Compound  Space group  System  Functional  Result
CsMnI3  P63/mmc  +3.6% shear strain between [1-100] and [0001]  MACE-MPA-0 (machine-learned potential)  strain energy per atom 0.298 meV atom⁻¹; tangential stress 0.072 GPa
In2SbI  P63mc  +1% biaxial strain in the (0001) plane  PBE+D3(BJ)  strain energy per atom 1.117 meV atom⁻¹; half-trace of the in-plane stress tensor (compression negative) 0.431 GPa
NiPtRu2  P3m1, no. 156  -0.5% isotropic strain within the (0001) plane  PET-OMAD-S (machine-learned potential)  strain energy per atom 1.128 meV atom⁻¹; half-trace of the in-plane stress tensor (compression negative) -2.776 GPa
ordered Ge0.5Sn0.5O2  P2_1/c, no. 14  +0.8% isotropic strain within the (001) plane  PET-MAD-S 1.6 (machine-learned potential)  strain energy per atom 1.497 meV atom⁻¹; half-trace of the in-plane stress tensor (compression negative) 2.773 GPa
ordered W0.5Mo0.5Se0.5Te1.5  P3m1, no. 156  -0.75% isotropic strain within the (0001) plane  rev-vdW-DF2  strain energy per atom 1.506 meV atom⁻¹; half-trace of the in-plane stress tensor (compression negative) -1.284 GPa
ordered W0.5Mo0.5S2  P-6m2, no. 187  uniaxial strain ∥ [0001]: +2.4%  LDA  strain energy per atom 1.004 meV atom⁻¹; uniaxial stress σ (positive in tension) 0.995 GPa
Zn2CdO3  Cmc2_1, no. 36  +1% isotropic strain within the (001) plane  GGA-PBE  strain energy per atom 1.251 meV atom⁻¹; half-trace of the in-plane stress tensor (compression negative) 1.637 GPa
D019 GaTi3  P6_3/mmc, no. 194  uniaxial strain ∥ [11-20]: -0.75%  rev-vdW-DF2  strain energy per atom 0.222 meV atom⁻¹; uniaxial stress σ (positive in tension) -0.788 GPa